Simulation summary

Formula  Symmetry  Case  Method  Remark  Result
ordered Zr<sub>0.5</sub>Ti<sub>0.5</sub>O<sub>2</sub>  Cmmm, No. 65  under biaxial strain of -2.4% in the (100) plane, other dimensions fixed  GGA-PBEsol  -  E<sub>strained</sub> − E<sub>unstrained</sub> 25.67 meV per atom; average in-plane stress (tensile positive) -15.70 GPa
rutile titanium dioxide  P4<sub>2</sub>/mnm, No. 136  uniaxial strain ∥ [001]: +2%  Buckingham (force field)  -  E<sub>strained</sub> − E<sub>unstrained</sub> 4.503 meV per atom; uniaxial stress σ (positive in tension) 7.082 GPa
LiFeF<sub>4</sub>  I4<sub>1</sub>/amd, No. 141  -  GGA-PBEsol  not the ground state  total magnetic moment per atom 0.83 Bohr magnetons per atom
Nd<sub>2</sub>CoO<sub>4</sub>  Fmmm, No. 69  -  GGA-PBEsol  not the ground state  density of states N(E) averaged over approximately E<sub>F</sub> ± 0.4 eV 1.762 states/eV per atom; largest on-site spin moment 2.931 μ_B
MoCl<sub>6</sub>  Im-3m, No. 229  -  rev-vdW-DF2  doubtful  direction-averaged hole mass m<sub>h</sub> (harmonic mean) 3.180 m0
Na2CaSe2  Ibam  -  DFT-LDA  doubtful  direction-averaged hole mass m<sub>h</sub> (harmonic mean) 0.759 m0
D03 triiron aluminide  -  -  AM05  -  V/N 11.3 Å³/atom
Ni<sub>3</sub>Cu<sub>3</sub>Si<sub>2</sub>  R-3m, No. 166  -  GGA-PBE  -  volumetric mass density 7.690 g/cc; ⟨d<sub>NN</sub>⟩ 2.428 Å; unit-cell parameter a 3.995 Å; length of lattice vector c 19.82 Å; average distance from the Si site to its 14 nearest neighbors 2.621 Å